Computed values

half-Heusler TaIrGe (on the lattice of TaIrSi) was studied in mBJ, where its calculated minimum vertical band gap equals 1.822 eV.